DFT results

SnSe (Pm-3m, No. 221) | WC | formation energy: -0.23 eV/atom; vs measured: SnSe (SOL-B): formation enthalpy = -22.6 kcal/mol (298 K)
Na2K2ZnBi2 (R-3m, No. 166) | HSE06 | calculated band gap: 0.79 eV
Y4HfRh5 (P4/mmm), +1.5% uniaxial strain along [001] | PET-OMat-S (machine-learned potential) | volume per atom: 19.7 Å^3/atom
SrLaPt2P2 (P-3m1, No. 164), (0001) biaxial strain, ε_∥ = +2%, ε_⊥ = 0 | HSEsol | DOS near E_F (about ±0.2 eV): 0.159 states/eV per atom